First-principles data

1. C15b Be₅Au: r²SCAN ΔHf -0.09 eV atom⁻¹
2. LaCrO4 (P6222): r2SCAN+U magnetic moment 0.17 μB/atom
3. Ga₂B₃P₅O₂₀ (C2, monoclinic): G₀W₀@r2SCAN, before the exciton theoretical G₀W₀ quasiparticle gap (excitonic effects neglected) 9.48 eV
4. ordered MnGa₀.₆Al₀.₄ (P4/mmm, tetragonal): r²SCAN maximum atomic magnetic moment μ_max 3.44 μB, μ0M 0.00 T, modulus of the electron spin polarization P(EF) 0.0 %, energy of the lowest non-ferromagnetic order relative to the ferromagnetic state -61 meV per magnetic atom
5. NiMn2GeO6 (R3): r2SCAN+U magnetic moment 0.60 μB/atom
6. LaLi₃I₆ (C2, monoclinic): r2SCAN+rVV10 D_calc 4.45 g/cm³, crystal binding energy relative to isolated atoms 3.28 eV atom⁻¹
7. monoclinic AgK₂F₄, bands: r2scan: r²SCAN frontier d bandwidth Wd 0.46 eV, maximum hopping amplitude t_max of the frontier d bands 0.076 eV, dimensionality of the strong-hopping network 1, energy spread of the frontier d-orbital levels 0.00 eV
8. InTlF₄ (Pmma, orthorhombic): HSE06 theoretical minimum direct band gap 5.05 eV, D_calc 6.37 g/cm³, E_hull (compound itself excluded from the hull) 39 meV per atom
9. Cu₂PbBaF₈ (I422, tetragonal): r²SCAN ΔHf -2.61 eV atom⁻¹
10. NbTlO₄ (I4₁md, tetragonal): r2SCAN+rVV10 ΔHf -2.00 eV atom⁻¹
11. Sc3Ni2As2 (R-3m): r²SCAN theoretical bandgap 0.00 eV
12. Fr2Rb2OBr2 (I4/mmm): r²SCAN magnetic moment 0.00 μB/atom
13. Ca2HfMoO6 (P21/c), double counting: fixed, kelvin: 1200: PBEsol+DMFT at 1200 K with a fixed double counting, paramagnetic largest long-lived local moment along one axis in paramagnetic DMFT 1.7 μB, largest DMFT instantaneous local moment m_inst along the spin quantisation axis 2.11 μB
14. Cs2KOsO5F (P4mm): r²SCAN mean atomic volume 19.8 Å^3/atom
15. SnPbCs₂ (Pmmn, orthorhombic): r2SCAN+rVV10 D_calc 5.10 g/cm³, E_hull (compound itself excluded from the hull) 24 meV per atom, crystal binding energy relative to isolated atoms 2.43 eV atom⁻¹
16. GdLiCs₂I₆ (Fm3̄m, cubic): PBE maximum atomic magnetic moment μ_max 6.90 μB, μ0M 0.00 T, energy of the lowest non-ferromagnetic order relative to the ferromagnetic state 0.0 meV per magnetic atom
17. ScCuBaTe₃ (Cmcm, orthorhombic): r2SCAN+rVV10 D_calc 6.00 g/cm³, E_hull (compound itself excluded from the hull) -28 meV per atom, crystal binding energy relative to isolated atoms 4.38 eV atom⁻¹
18. LaEuAl2O6 (Imm2): r²SCAN maximum atomic magnetic moment μ_max 6.05 μB, μ0M 0.66 T, modulus of the electron spin polarization P(EF) 100 %, energy of the lowest non-ferromagnetic order relative to the ferromagnetic state 7 meV per magnetic atom
19. baddeleyite-type NbON (P21/c): HSE06 ΔHf -1.84 eV atom⁻¹
20. Ir₅Eu₂P₂ (R3̄m, rhombohedral): r²SCAN maximum atomic magnetic moment μ_max 6.73 μB, μ0M 1.02 T, modulus of the electron spin polarization P(EF) 54 %, energy of the lowest non-ferromagnetic order relative to the ferromagnetic state 6 meV per magnetic atom
21. Au₂TlRbBr₆ (P2₁/m, monoclinic): r2SCAN+rVV10 D_calc 6.06 g/cm³, E_hull (compound itself excluded from the hull) 2 meV per atom, crystal binding energy relative to isolated atoms 2.70 eV atom⁻¹
22. TlNaF₂ (Pbcm, orthorhombic): r²SCAN mean atomic volume 17.6 Å^3/atom
23. PbBa₂ (Fm3̄m, cubic): PBE D_calc 5.17 g/cm³, E_hull (compound itself excluded from the hull) 69 meV per atom, crystal binding energy relative to isolated atoms 2.73 eV atom⁻¹, DOS at the Fermi level 0.20 per eV per atom
24. ordered Ba₀.₅Sr₀.₅ZrO₃ (I4̄2m, tetragonal): r²SCAN D_calc 5.81 g/cm³, E_hull (compound itself excluded from the hull) 14 meV per atom, crystal binding energy relative to isolated atoms 6.81 eV atom⁻¹
25. Ti₂BiNaO₆ (Fm3̄m, cubic): r²SCAN D_calc 6.11 g/cm³, crystal binding energy relative to isolated atoms 5.53 eV atom⁻¹ [experimental value: Na0.5Bi0.5TiO3 (alloy, rhombohedral perovskite, R3c): density 6.01 g/cm³ (ceramic, X-ray density, powder XRD Rietveld)]
26. AgSrO₂ (Cmcm, orthorhombic): r²SCAN relative mass loss Δm/m0 for the first O₂ release step 3.5 %
27. AlFe (P4/mmm, tetragonal): r²SCAN ΔHf -0.20 eV atom⁻¹ [experimental value: AlFe (B2, Pm-3m): formation enthalpy -0.26 eV/atom]
28. VCrTe₂I (Pnma, orthorhombic), transition: Curie: PBE force theorem, Monte Carlo TC (magnetic force theorem) 188 K
29. Sb₂O₅ (C2/c, monoclinic), spin polarisation off: r2SCAN+U ΔHf -1.52 eV atom⁻¹ [experimental value: Sb2O5 (C2/c): formation enthalpy -232 kcal/mol (298 K)]
30. FeGe10 (P-3m1): r²SCAN magnetic moment 0.00 μB/atom
31. 9R-BaMnO3 (R-3m): r²SCAN D_calc 6.19 g/cm³, E_hull (compound itself excluded from the hull) -29 meV per atom, crystal binding energy relative to isolated atoms 5.38 eV atom⁻¹ [experimental value: BaMnO3 (β, hexagonal, P63/mmc): density 6.11 g/cm³ (X-ray density)]
32. V₃O₇ (P2₁/m, monoclinic): r2SCAN+U (remark: the magnetic order is undecided) energy of the lowest non-ferromagnetic order relative to the ferromagnetic state 1 meV per magnetic atom